{"formula": "Ti6AlGe", "sg": "#187", "xc": "r2SCAN", "wavelength (dip in reflectance) [nm]": 670, "reflectance (dip in reflectance) [%]": 53}
{"formula": "Y8IrGa2", "sg": "#12", "xc": "r2SCAN", "interband ε2 (0.5 eV)": 50, "interband ε2 (0.75 eV)": 43, "interband ε2 (1 eV)": 36, "interband ε2 (1.25 eV)": 27, "interband ε2 (1.5 eV)": 24, "interband ε2 (2 eV)": 18}
{"formula": "CaMnO2Cl", "sg": "#12", "xc": "r2SCAN+U", "mean Bader basin volume (Ca) [Å³]": 12.8, "mean Bader basin volume (Mn) [Å³]": 8.7, "mean Bader basin volume (O) [Å³]": 14.2, "mean Bader basin volume (Cl) [Å³]": 31.0}
{"formula": "BaYPt2Zn2", "sg": "#164", "xc": "r2SCAN", "shear modulus [GPa]": 18.3, "Young's modulus [GPa]": 50.6, "Poisson ratio": 0.38, "density [g/cm³]": 8.99, "hydrostatic bulk modulus [GPa]": 69.1, "universal anisotropy index": 0.32}
{"formula": "Cm(OH)2Br", "sg": "P21/m", "xc": "r2SCAN", "sizes of spin moments (with spin-orbit coupling, Cm) [μB]": 6.31}
{"formula": "WMoRhPt", "sg": "#47", "xc": "r2SCAN", "elastic constant (C44) [GPa]": 196, "elastic constant (C55) [GPa]": 198, "elastic constant (C66) [GPa]": 287}
{"formula": "Ti4MnPd3", "sg": "P4/mmm", "xc": "r2SCAN", "magnetic moment [μB/atom]": 0.00}
{"formula": "ScTi2Sb", "sg": "#63", "xc": "r2SCAN", "log moment slope with log volume": 2.46, "hydrostatic bulk modulus [GPa]": 96.5}
{"formula": "RbO3", "sg": "#14", "xc": "r2SCAN", "elastic constant (C11) [GPa]": 29.0, "elastic constant (C12) [GPa]": 12.3, "elastic constant (C13) [GPa]": 14.1, "elastic constant (C22) [GPa]": 26.0, "elastic constant (C23) [GPa]": 14.3, "elastic constant (C33) [GPa]": 46.9}
{"formula": "MoRu3", "sg": "#59", "xc": "r2SCAN", "interband ε2 (0.5 eV)": 110, "interband ε2 (0.75 eV)": 64, "interband ε2 (1 eV)": 54, "interband ε2 (1.25 eV)": 48, "interband ε2 (1.5 eV)": 46, "interband ε2 (2 eV)": 40}
{"formula": "C15 LuRh2", "xc": "r2SCAN", "bulk modulus [GPa]": 179}
{"formula": "RbKMnI4", "sg": "#11", "xc": "r2SCAN+U+rVV10", "sizes of spin moments (with spin-orbit coupling, Mn) [μB]": 4.49}